DFT results

sapphire (aluminium oxide), Si on the O site (SiO), charge +4, Si relaxed off the site, like an interstitial beside a vacancy, no free-carrier scattering, 1e20 defects/cm³, 300 K, relaxation-time approximation / HSE06 (partly with r2SCAN force constants) + T-matrix and Boltzmann transport (remark: the same calculation in r2SCAN missed its lab check on dopants that give free carriers; the defect's scattering is probably a little low) / phonon frequency (below which 50% of the heat is carried) 3.6 THz / phonon mean free path (below which 50% of the heat is carried) 51 nm
AlN(0001) with 0.75 ML NH2 + 0.25 ML NH3 on the surface Al atoms, reaction RuCpEt(CO)2 → Ru(C5H5)Et(CO)* + CO (RuCpEt(CO)2 = dicarbonyl(cyclopentadienyl)(ethyl)ruthenium), 1.00 nm² cell / ωB97M-V//r2SCAN+rVV10 (remark: r2SCAN+rVV10 missed its lab check on barriers; a lower path may exist; the polar slab has an unscreened field) / activation barrier (from the adsorbed state) 1.95 eV / transition-state energy (relative to the separated reactants) 1.24 eV
2L MoS2 (R-type, AbA BcB → AbA CaC sliding), under a vertical pressure of 0.5 GPa, sites lettered from the bottom, anions in capitals / optB86b-vdW (remark: not checked against measurements; sensitive to the choice of valence shells) / energy of a shear domain wall (Frenkel-Kontorova model) 1.029 eV/nm / energy of a tensile domain wall (Frenkel-Kontorova model) 1.663 eV/nm / width of a tensile domain wall (Frenkel-Kontorova model) 5.81 nm
gaseous Si(CH2tBu)(OMe)3, name: trimethoxy(neopentyl)silane / r2SCAN-D4//ωB97X-D3(BJ) (remark: not checked against measurements) / vertical ionization energy 8.95 eV / adiabatic ionization energy 8.46 eV
CH3CCC(CH3)O adsorbed at the Ru/Si-terminated (110) face of CsCl-type RuSi / RPBE//rev-vdW-DF2 (remark: the same calculation in rev-vdW-DF2 missed its lab check) / adsorption energy (negative if bound) -1.10 eV / formation energy (against CH4(g), H2O(g) and H2(g)) 6.78 eV
wurtzite zinc(II) oxide, Cu on the Zn site paired with F on the O site (CuZn–FO), charge +1, spin 1/2, about Cs symmetry, nucleus: Zn with 4 O at 1.96 to 2.00 Å, 3.1 Å from the atom with the most spin, mean of 2 alike / DD-PBE0 on HSE06 geometries (remark: the isotropic part lacks core polarization) / isotropic ⁶⁷Zn hyperfine coupling a -1.77 MHz / axial ⁶⁷Zn hyperfine coupling b (A∥ = a + 2b) -0.22 MHz
TiO2 in its anatase form, (112) film at -1% biaxial strain, space group C2/c, the ideal anatase cell's axes a ≤ b / DFT-LDA (remark: not checked against measurements) / lattice constant a 3.738 Å / lattice constant b 3.738 Å / lattice constant c 9.412 Å / volume per formula unit 32.86 Å³ / largest deviation of a cell angle from 90° 1.0 degrees
formation of cyclo[C(CH3)CH2CH2CH2CH2]* and H* from cyclo[CH(CH3)CH2CH2CH2CH2]* on the Ir(211) facet / RPBE//rev-vdW-DF2 (remark: the reactant is unbound in this method, so this means little) / activation barrier from the adsorbed reactant 0.77 eV
amorphous SiO2 with 1.4 free OH per nm², one impact of a neutral 35 eV Ar atom, incident along the normal, aimed at a point 0.1 Å from the highest Si atom, on a line that passes 1.28 Å from O at the top and 1.96 Å from H 0.1 Å above the top, slab at 0 K, depths below the host's highest atom, negative above it / r2SCAN molecular dynamics (remark: one trajectory, not a mean; a learned potential made the glass) / kinetic energy of the slab (at 1 fs) 0.00 eV / kinetic energy of the slab (at 6 fs) 0.00 eV / kinetic energy of the slab (at 11 fs) 0.04 eV / kinetic energy of the slab (at 16.3 fs) 0.97 eV / kinetic energy of the slab (at 22.5 fs) 6.95 eV / kinetic energy of the slab (at 24 fs) 9.43 eV
YAl3N4 in Cm, B on N's site, an ordered alloy, on the 2a site with 2 Al + 2 Y neighbours at a mean 1.99 Å / r2SCAN with HSE06 band edges (remark: the host's gap may be too narrow) / transition level above valence band (+2/+1) 2.35 eV / transition level below conduction band (+2/+1) 1.36 eV / transition level above valence band (+1/0) 2.63 eV / transition level below conduction band (+1/0) 1.08 eV / transition level above valence band (0/-1) 3.53 eV / transition level below conduction band (0/-1) 0.18 eV
Sr2N in R-3m / DFT (PBEsol) (remark: without dispersion, so weakly bound layers or chains may lie too far apart) / lattice constant a (hexagonal axes) 3.791 Å / lattice constant c (hexagonal axes) 20.657 Å
O vacancy near the interface of amorphous HfO2 on single-layer MoS2, 1.1 Å into the amorphous HfO2 from interface 1, total charge +1, reaction: H in the O vacancy → the vacancy + H on a nearby anion / r2SCAN+rVV10 + transition-state theory with a kT/h prefactor (remark: one path at one site in one model; may include a change elsewhere in the stack; not checked against measurements) / log10 of the zero-point-corrected forward rate per second (at 125 °C) 1.5 / log10 of the zero-point-corrected forward rate per second (at 400 °C) 6.4
two-atom system of uncharged Ti and Sn in free space, lowest electronic state found, relative to the separate atoms / scalar-relativistic r2SCAN (remark: not checked against measurements; r2SCAN's free Ti atom has a configuration that isn't the lowest in CCSD(T)) / interaction energy (1.6 Å apart) 13.24 eV / interaction energy (1.8 Å apart) 5.125 eV / interaction energy (2 Å apart) 1.241 eV / interaction energy (2.2 Å apart) -0.691 eV / interaction energy (2.4 Å apart) -1.608 eV
bare p(2×2) buckled-dimer (100) surface of silicon modified by adding 0.8 HF per square nanometer, recoil ejection of F from the surface, kick along the outward normal to the F atom, which has 1 F-Si bond to the surface and is outermost, 1.18 nm² cell at 0 K, one trajectory after a recoil of 6.822 eV / r2SCAN molecular dynamics / rise of the F (at 6.76 fs) 0.53 Å / rise of the F (at 14.83 fs) 1.06 Å / rise of the F (at 23.83 fs) 1.54 Å / rise of the F (at 35.83 fs) 2.04 Å / rise of the F (at 49.33 fs) 2.51 Å
Si–N bond cleavage by aqueous H2F3⁻ in the silicon nitride cluster model Si(NHSiH3)3-NH2, 3 further explicit waters, etchant at 1 mol/L, associative path / r2SCAN-D4/SMD//B3LYP-D4 (remark: this method missed its lab check) / Gibbs energy of the reactant complex relative to the separated reactants (25 °C) -8.3 kJ/mol / Gibbs energy of the first transition state relative to the separated reactants (Si-F forms, 25 °C) 14.8 kJ/mol / Gibbs energy of the intermediate relative to the separated reactants (adduct, 25 °C) -49.9 kJ/mol / Gibbs energy of the second transition state relative to the separated reactants (Si-N breaks and H transfer, 25 °C) -21.8 kJ/mol / Gibbs energy of the product complex relative to the separated reactants (25 °C) -91.8 kJ/mol
A-type lanthanum(III) oxide, Si on the La site paired with an O self-interstitial (Si_La–O_i), in its lowest form at each charge / r2SCAN meta-GGA (remark: not checked against measurements) / lowest principal value of the elastic dipole (positive if it expands the crystal) (charge -1, Fermi level at the valence band top) -1.8 eV / middle principal value of the elastic dipole (positive if it expands the crystal) (charge -1, Fermi level at the valence band top) 2.2 eV / highest principal value of the elastic dipole (positive if it expands the crystal) (charge -1, Fermi level at the valence band top) 8.8 eV